Simulation summary

| formula | case | method | remark | lower bound on the base-10 logarithm of the uptake rate on Cu(111) relative to SiO₂ at 150 °C | lower bound on the base-10 logarithm of the uptake rate on Cu(111) relative to SiO₂ at 250 °C | lower bound on the base-10 logarithm of the uptake rate on Cu(111) relative to SiO₂ at 350 °C | maximum log10 ratio of uptake rates, Cu(111) over SiO₂, at 150 °C (upper bound) | maximum log10 ratio of uptake rates, Cu(111) over SiO₂, at 250 °C (upper bound) | maximum log10 ratio of uptake rates, Cu(111) over SiO₂, at 350 °C (upper bound) |
|---|---|---|---|---|---|---|---|---|---|
| bare copper(111) versus amorphous SiO₂, OH coverage 4.1 nm⁻² | initial uptake of HfCl4 after the inhibitor butyl(dimethylamino)dimethylsilane (100 Pa; a layer with a one-molecule gap in each cell wherever it stays), precursor partial pressure 10 Pa | transition-state theory on optB88-vdW//r²SCAN+rVV10 (no better than guessing on published processes) | r2SCAN+rVV10 missed its lab check on sticking probabilities; first steps on ideal surfaces, not a film's selectivity; one patch of a glass that a learned potential made; the limits are for a further step that takes 1 s or no time; the slab has a lower form; this approach missed its lab check on selectivity; uptake on Cu(111) is rough; uptake on SiO2 may be too high | -8.0 | -9.4 | -10.0 | 0.0 | 0.2 | 0.6 |